Calculated properties

We ran r²SCAN+rVV10//rev-vdW-DF2 on the reaction CH2OH* → CH2* + OH* on Si-terminated IrSi(011) (axes b < a < c) (remark: not checked against measurements) and found that its ΔrE for separately adsorbed species is -1.51 eV. We ran optB88-vdW//r²SCAN+rVV10 on the reaction O-[C4H12NSi]* + Hf(MeCp)2Me(OMe) → O-Hf(MeCp)2(OMe)* + [C4H12NSi]Me (Hf(MeCp)2Me(OMe) = methoxo(methyl)bis(methylcyclopentadienyl)hafnium) at a full inhibitor layer of bis(dimethylamino)dimethylsilane (bound by SiMe2(NMe2)2 + H* → SiC4H12N* + C2H7N; 2.1 per nm²) on amorphous SiO2 with 4.1×10¹⁴ OH/cm² (cell footprint 1.45 nm²) (remark: not checked against measurements; one patch of a glass that a learned potential made; the slab has a lower form) and found that its ΔE, separated reactants → adsorbed products is -0.45 eV and its overall energy change of reaction from isolated reactants to isolated products is -0.32 eV. When splitting of chemisorbed SiHF2 into adsorbed SiHF and a fluorine adatom on Si-terminated WSi2(112) with the tetragonal structure is calculated with rev-vdW-DF2 (remark: not checked against measurements; the surface itself rearranges), the ΔrE for separately adsorbed species is -0.25 eV. We ran r²SCAN+rVV10//rev-vdW-DF2 on the reaction Ru(dmbd)* → Ru(CH3C(CH)C(CH2)CH3)* + H* on Ru(10-15) (dmbd: 2,3-dimethylbutadiene) (remark: this method puts whole depositions too far uphill) and found that its ΔrE for separately adsorbed species is -0.12 eV.